First-principles data

Compound; System; Functional; Remark; Result
Si(001)–Si4O5N2 interface; "interstitial H (charge -1; 0.1 Å into the amorphous Si4O5N2 from the interface; nearest its centre are H at 0.0 Å, Si at 1.5 Å and O at 2.4 Å) in a stack"; PBEsol on HSE06 geometries; "atoms' shifts narrowly missed their lab check; one small model of the interface"; "change in O 1s binding energy on introducing the defect (initial-state model, single atom, lower in value of 2 kinds of site 3.1 Å from the defect centre) -0.41 eV; defect-induced O 1s BE shift without final-state effects (one atom 3.1 Å from the defect center, higher signed value of the 2 site types there) -0.32 eV; change in Si 2p binding energy on introducing the defect (initial-state model, single atom, lower in value of 2 kinds of site 3.1 Å from the defect centre) -0.67 eV; defect-induced Si 2p BE shift without final-state effects (one atom 3.1 Å from the defect center, higher signed value of the 2 site types there) -0.22 eV; change in O 1s binding energy on introducing the defect (initial-state model, single atom, lower in value of 2 kinds of site 3.2 Å from the defect centre) -0.44 eV; defect-induced O 1s BE shift without final-state effects (one atom 3.2 Å from the defect center, higher signed value of the 2 site types there) -0.27 eV"
SiO2 on Si(110); "Si dangling bond (backed by two O and one Si) with P in place of the Si (charge 0; 1.5 Å into the amorphous SiO2 from the interface; nearest its centre are P at 0.0 Å, O at 1.6 Å and O at 1.6 Å) in a stack"; PBEsol on HSE06 geometries; "atoms' shifts narrowly missed their lab check; one small model of the interface"; "defect-induced initial-state ΔEB(O 1s) for one atom at a distance of 3.7 Å from the defect center 0.00 eV; average initial-state O 1s BE shift due to the defect for 3 atoms 3.8 Å from its center 0.06 eV; defect-induced initial-state ΔEB(O 1s) for one atom at a distance of 3.9 Å from the defect center 0.07 eV; change in O 1s binding energy on introducing the defect (initial-state model, single atom, lower in value of 2 kinds of site 4.1 Å from the defect centre) -0.01 eV; defect-induced O 1s BE shift without final-state effects (one atom 4.1 Å from the defect center, higher signed value of the 2 site types there) 0.11 eV"